Calculated properties

| Compound | Space group | Case | Theory | Remark | Result |
|---|---|---|---|---|---|
| free pair of neutral lanthanum and thallium atoms | - | lowest state found, referenced to the free atoms | scalar-relativistic ωB97M-V | not checked against measurements; lacks spin-orbit coupling, which matters here | energy relative to the separated atoms at R = 2 Å 7.293 eV; energy relative to the separated atoms at R = 2.2 Å 2.810 eV; energy relative to the separated atoms at R = 2.4 Å 0.726 eV; energy relative to the separated atoms at R = 2.6 Å -0.286 eV; energy relative to the separated atoms at R = 2.8 Å -0.834 eV |
| amorphous InZnO_x (In/Zn = 1/1) | - | O atom (bonded to 2 In and 1 Zn; 3.28 Å from the defect) at interstitial H (charge -1; as a hydroxyl; nearest metals Zn at 2.4 Å, Zn at 2.6 Å, Zn at 2.7 Å, Zn at 2.7 Å and Zn at 2.9 Å) | r2SCAN meta-GGA | such values missed their lab check; a learned potential made the glass; it may ionize in a larger cell; metals trap two of the electrons, and in HSE06 such forms are almost never as stable as charge +1; includes a lasting rearrangement of the glass | C_Q (e²qQ/h) of ¹⁷O 4.04 MHz; quadrupole asymmetry parameter η 0.57 |
| magnesium monoxide | Fm-3m | (111)[-1-12] shear loading, all other σ_ij = 0 | HSE06 on r²SCAN geometries | past the first instability in r2SCAN; on a coarse k-mesh that may miss the band edges | band gap at the r2SCAN maximum stress 5.11 eV |
| bare Cu(111) | - | recoil ejection of Cu from the surface, kick along the outward normal to the Cu atom, which has 9 Cu-Cu bonds to the surface and is outermost, 0.66 nm² cell at 0 K, one trajectory after a recoil of 5.187 eV | r²SCAN molecular dynamics | may be off, as the trajectory didn't conserve energy well | sphere-integrated magnetic moment on the Cu after 132.1 fs 0.21 Bohr magnetons; sphere-integrated magnetic moment on the Cu after 167.97 fs 0.27 Bohr magnetons |
| bare W(110) | - | reaction [C2H5O]* + Ru(EtCp)2 → EtCp* + [C2H5O]Ru(EtCp) (Ru(EtCp)2 = bis(ethylcyclopentadienyl)ruthenium) at a full inhibitor layer of ethanol (bound by EtOH → C2H5O* + ½ H2; 6.7 per nm²), 1.48 nm² cell | optB88-vdW//r²SCAN+rVV10 | not checked against measurements; an inhibitor lifts off the surface, over an unknown barrier; from a constrained structure, not a true saddle | transition-state energy relative to the separated reactants 4.55 eV; E_a from the adsorbed state 5.38 eV |
| zinc-blende InAs | F-43m | Mg on In's site, charge -1, no free-carrier scattering, 1e20 defects/cm³ | PBEsol (partly with r²SCAN force constants) + T-matrix and Boltzmann transport | the same calculation in r2SCAN missed its lab check on dopants that give free carriers; the defect's scattering is probably a little low; the change in the bonds probably reaches beyond the atoms calculated; the host's gap nearly or wholly closes in this functional | lattice thermal conductivity at room temperature with defect scattering from force-constant changes only 16.6 W/m·K |
| amorphous InGaZnO4 | - | In atom (neighbours O at 2.05, 2.06, 2.15 and 2.26 Å; H at 1.87 Å; nearest metal Ga at 3.10 Å; 1.87 Å from the defect) at an O vacancy holding two H (charge +1; as two H on metals; the missing O was bonded to 2 In, 1 Ga and 1 Zn; nearest metals In at 2.1 Å, Zn at 2.2 Å, Ga at 2.3 Å, In at 2.7 Å and Zn at 3.1 Å) | LAK on r²SCAN geometries | a learned potential made the glass; the structure isn't a minimum in HSE06; the isotropic part lacks core polarization; this form is never the stable one in HSE06 | isotropic part of the ¹¹⁵In hyperfine tensor 76.6 MHz; smallest-magnitude eigenvalue of the In-115 hyperfine matrix 70.4 MHz; principal value of A(¹¹⁵In) with the second-largest magnitude 70.6 MHz; largest-magnitude principal value of the ¹¹⁵In hyperfine tensor 88.7 MHz |
| gas-phase formation of Nb(NH2NH)F4 and HF from NbF5 and N2H4 by protonolysis | - | - | ωB97M-V//ωB97X-D3(BJ) | - | Eckart tunneling correction factor for the highest transition state at 100 °C 1; Eckart tunneling correction factor for the highest transition state at 200 °C 1; Eckart tunneling correction factor for the highest transition state at 300 °C 1; Eckart tunneling correction factor for the highest transition state at 400 °C 1 |